DFT results

Compound  Symmetry  System  Theory  Remark  Result
SnIrY  Pnma  Cu-on-Ir substitution (Cu_Ir), 1 in 8  r2SCAN  -  energy of substitution 0.9 eV
TiGeO4  Pmc21  Cl-on-O substitution (Cl_O) (next to 2 Ge and 1 Ti), 1 in 16  vdW-DF2  doubtful: it includes the strain energy of another functional's geometry  energy of substitution 3.3 eV
Ga3InN2As2  Pm  neutral vacancy on the As sublattice (V_As) (next to 4 Ga), 32-atom cell, from the pure elements  PET-OMat-S (machine-learned potential)  -  ΔEf 0.8 eV
ZrHf4S8Te2  -  atomically thin sheet  HSE06  -  calculated maximum bandgap in the neighbourhood of the Fermi energy 0.711 eV; calculated ε(lowest unoccupied) − ε(highest occupied) 0.711 eV
TaSn2VSe8  P2/m  -  vdW-DF-cx  -  mean density of states in a window of roughly ±0.4 eV centred on EF 0.514 states/eV per atom; spin polarisation near the Fermi level 38.74 %; highest spin moment of any atom 1.252 μ_B
Pt2RhRu3  P3m1  (11-20) facet, 8.1 Å film  PBEsol  -  surface energy 3.1 J/m^2
InSn5GaBi  P4/mmm  -  PBEsol  -  calculated VBM–CBM gap 0.0 eV
gamma-Nb4N3  I4/mmm  Cr substituting for Nb (5-fold site), 1 in 20  HSE06  -  energy of substitution 1.3 eV
InBiNa2Se4  P2/m  neutral Na antisite on the In site (Na_In), 32-atom cell, from the pure elements  vdW-DF2  doubtful: it includes the strain energy of another functional's geometry  ΔEf 0.3 eV
Ta3Nb8  C2/m  (001) surface, 12.4 Å film  rev-vdW-DF2  -  calculated VBM–CBM gap 0.0 eV
V3Ti  P4/nmm  (100) facet, 8.9 Å film  vdW-DF-C09  -  calculated VBM–CBM gap 0.0 eV
RuZr4  I4/m  (110) facet, 11.0 Å film  PBEsol  -  work function 3.6 eV